DFT results

We ran AM05 on CaPtNiGa2 (I-4m2) and found that its electronic density of states near the Fermi level (within about 0.2 eV) is 0.481 states/eV per atom.
When Pd4S (P-42_1c) (uniaxially strained by +1.2% along [100]) is calculated with AM05, the electronic density of states near the Fermi level (within about 0.2 eV) is 0.537 states/eV per atom.
When Ti5Cr (P4/mmm) is calculated with DFT (PBEsol), the electronic density of states near the Fermi level (within about 0.2 eV) is 1.725 states/eV per atom, the Voigt–Reuss–Hill shear modulus is 28.94 GPa, the E_Hill is 80.62 GPa, the elastic stiffness c11 is 203.0 GPa, the elastic stiffness c12 is 87.54 GPa and the elastic stiffness c13 is 102.5 GPa.
When GaNb8 (Fmmm) is calculated with mBEEF, the electronic density of states near the Fermi level (within about 0.2 eV) is 0.900 states/eV per atom.
When MoSi2-type PdZr2 (I4/mmm) is calculated with BEEF-vdW, the electronic density of states near the Fermi level (within about 0.2 eV) is 0.765 states/eV per atom and the mean carrier speed at the Fermi energy is 3.750 10⁵ m/s.
We ran r2SCAN meta-GGA on Cu3Ru5 (P-6m2) (in the unit cell of Ru5Pt3) and found that its electronic density of states near the Fermi level (within about 0.2 eV) is 0.765 states/eV per atom.
When MoP2 (C2/m) is calculated with r2SCAN meta-GGA, the electronic density of states near the Fermi level (within about 0.2 eV) is 0.224 states/eV per atom, the direction-averaged Drude plasma frequency is 2.652 eV and the (ρλ)_avg over directions is 31.20 10⁻¹⁶ Ω m².
We ran HISS+SOC on Sc3SeP2 (Immm) and found that its electronic density of states near the Fermi level (within about 0.2 eV) is 0.224 states/eV per atom.
We ran HSE06 hybrid DFT on PdTa (P4/nmm) (uniaxially strained by -1.6% along [100]) and found that its electronic density of states near the Fermi level (within about 0.2 eV) is 0.372 states/eV per atom, its mean carrier speed at the Fermi energy is 5.915 10⁵ m/s, its strain energy is 2.168 meV atom⁻¹ and its σ (uniaxial, tension positive) is -2.667 GPa.
We ran r2SCAN-L on SnN (P-62m) and found that its electronic density of states near the Fermi level (within about 0.2 eV) is 0.144 states/eV per atom.
When BaLa2O2 (I4/mmm) is calculated with LAK, the electronic density of states near the Fermi level (within about 0.2 eV) is 0.810 states/eV per atom.
We ran SCAN+rVV10 on TeS (P6_3/mmc) and found that its electronic density of states near the Fermi level (within about 0.2 eV) is 0.584 states/eV per atom and its total-energy difference E − E_P1 is 294.6 meV atom⁻¹.
We ran HSE06 hybrid DFT on MoW (Cmmm) and found that its electronic density of states near the Fermi level (within about 0.2 eV) is 0.357 states/eV per atom and its mean carrier speed at the Fermi energy is 9.883 10⁵ m/s.
We ran mBEEF on Ca2Cu2BiAs (P-6m2) and found that its electronic density of states near the Fermi level (within about 0.2 eV) is 0.187 states/eV per atom.
When TaRu3 (P63/mmc) is calculated with MS-PBEl, the electronic density of states near the Fermi level (within about 0.2 eV) is 1.229 states/eV per atom.
When ZrScMg (P3m1) is calculated with optPBE-vdW, the electronic density of states near the Fermi level (within about 0.2 eV) is 1.165 states/eV per atom, the direction-averaged Drude plasma frequency is 2.924 eV, the free-carrier plasma energy in the ab plane is 3.162 eV, the ωp ∥ c is 2.378 eV, the (ρλ)_avg over directions is 15.79 10⁻¹⁶ Ω m² and the basal-plane ρλ is 13.71 10⁻¹⁶ Ω m².